{"formula": "Ca6 Pd2 Si1", "sg": "P-62m", "xc": "r2SCAN meta-GGA", "interband ε2 (3 eV)": 7.2, "interband ε2 (5 eV)": 3.1}
{"formula": "Al1 Ga1 Ir1 Ru1", "sg": "F-43m", "xc": "r2SCAN meta-GGA", "interband ε2 (0.5 eV)": 23, "interband ε2 (0.75 eV)": 8.0, "interband ε2 (1 eV)": 4.0, "interband ε2 (1.25 eV)": 2.4, "interband ε2 (1.5 eV)": 3.1, "interband ε2 (2 eV)": 6.8}
{"formula": "Ag2CuSbTe4", "sg": "I-42m", "xc": "r²SCAN+rVV10", "interband ε2 (3 eV)": 7.5, "interband ε2 (5 eV)": 8.2}
{"formula": "SrPd3P2", "sg": "C2/m", "xc": "r2SCAN meta-GGA", "interband ε2 (3 eV)": 7.9, "interband ε2 (5 eV)": 5.8}